DFT results

compound & space group & functional & result \\
\hline
YbPt2 & Fd-3m & r2SCAN meta-GGA & Drude plasma energy ħΩ_p 4.33 eV; Fermi velocity vF (rms) 3.27 ×10⁵ m/s; ρλ 9.68 ×10⁻¹⁶ Ω m² \\
ScNbCo & C2/m & r2SCAN meta-GGA & density of states at the Fermi energy 0.73 per eV per atom \\
Ta3Nb4 & I4/mmm & r2SCAN meta-GGA & bulk modulus B0 187 GPa \\
ScTaGa & P4/nmm & r2SCAN meta-GGA & ε″ (interband, 0.5 eV) 28; ε″ (interband, 0.75 eV) 30; ε″ (interband, 1 eV) 26; ε″ (interband, 1.25 eV) 31; ε″ (interband, 1.5 eV) 29; ε″ (interband, 2 eV) 22 \\
YbSn3 & Pm-3m & r2SCAN meta-GGA & principal EFG component Vzz at the Yb site 0.00 ×10²¹ V/m²; principal EFG component Vzz at the Sn site 14.3 ×10²¹ V/m²; Sn-site field-gradient asymmetry parameter 0.00 \\
LiCaPuF8 & C2 & r2SCAN+U & magnitude of ms(Pu) with SOC 2.54 Bohr magnetons; total ms (with SOC) 2.85 μB per formula unit \\
NiRh7 & Fm-3m & r2SCAN + spin-orbit coupling & spin contribution to the magnetization 0.36 T \\
Mg3CrN4 & Pmn21 & r2SCAN meta-GGA & electron DOS mass mde 6.5 m₀; NC (300 K) 4.1e+20 per cm³; CB1–CB2 separation 0.00 eV; effective mass of holes 1.8 m₀; m*_DOS,h 2.7 m₀; effective density of states in the valence band at room temperature 1.1e+20 per cm³ \\
TlCaSBr & R3m & r2SCAN+rVV10 & basal-plane hole effective mass 1.2 m₀; mh* (∥ c) 0.33 m₀ \\
YSc2PtAu2In3 & Amm2 & r2SCAN meta-GGA & Y 4d electron count per atom (filled states) 2.2; occupied Y 4d band centre relative to EF -2.55 eV; Sc 3d electron count per atom (filled states) 1.8; occupied Sc 3d band centre relative to EF -1.97 eV; Pt 5d electron count per atom (filled states) 9.0; occupied Pt 5d band centre relative to EF -3.55 eV \\
IrGeAs & P21/c & r2SCAN meta-GGA & atomic volume 17.1 Å³ per atom \\
Ir3Si7 & Im-3m & HSE06 hybrid DFT & calculated bandgap energy 0.78 eV \\
Sr2GaSbP & P21/m & r2SCAN+rVV10 & Sr 4d partial density of states at the Fermi level per eV per Sr atom 0.39; Ga 4s partial density of states at the Fermi level per eV per Ga atom 0.13; Ga 4p partial density of states at the Fermi level per eV per Ga atom 0.50; Sb 5s partial density of states at the Fermi level per eV per Sb atom 0.053; Sb 5p partial density of states at the Fermi level per eV per Sb atom 0.32; P 3p partial density of states at the Fermi level per eV per P atom 0.20 \\
Ni2RhGe & P4/mmm & r2SCAN meta-GGA & CIE L* 84; colour parameter a* 0.00; b* value -1; chroma C* 1 \\
cubic Pb2ScTaO6 & - & r2SCAN meta-GGA & band gap pressure coefficient 3.1 meV/GPa; calculated change in band gap per unit volumetric strain -0.53 eV; calculated volume deformation potential of the minimum direct band gap -0.53 eV; bulk modulus (K) 173 GPa \\
La3Pd2Au9 & Immm & r2SCAN meta-GGA & CIE L* 75; colour parameter a* 1; b* value 2; chroma C* 2 \\